Calculated properties

[r2SCAN] orthorhombic Y2TaCo2 (Immm): density of states at the Fermi energy including spin-orbit interaction = 0.76 per eV per atom, spin-orbit-corrected cohesive energy E_coh = 5.02 eV per atom
[HSE06] trigonal Ac3NpP2N8 (P-3m1): theoretical min. direct gap = 2.05 eV
[r2SCAN] CaB2C (P42/mbc): R(450 nm) = 25 %, R(550 nm) = 26 %, R(633 nm) = 31 %, R(650 nm) = 35 %
[r2SCAN] monoclinic CaAg2US4 (Cm): theoretical min. direct gap = 0.67 eV, theoretical band gap with SOC = 0.32 eV
[r2SCAN] monoclinic La8CoCu2 (C2/m): d ln μ/d ln V of the magnetic moment μ = 2.49, bulk modulus (K) = 33.3 GPa
[r²SCAN+rVV10] monoclinic Ta2NbSe6 (C2/m): Im ε_inter at ħω = 0.5 eV = 14, Im ε_inter at ħω = 0.75 eV = 14, Im ε_inter at ħω = 1 eV = 17, Im ε_inter at ħω = 1.25 eV = 12, Im ε_inter at ħω = 1.5 eV = 12, Im ε_inter at ħω = 2 eV = 11
[HSE06] cubic VIrSn (F-43m): theoretical min. direct gap = 1.68 eV, theoretical band gap with SOC = 1.17 eV, theoretical minimum direct band gap with spin-orbit coupling = 1.43 eV
[r2SCAN] monoclinic SrLa8Co2 (C2/m): density of states at the Fermi energy = 0.90 per eV per atom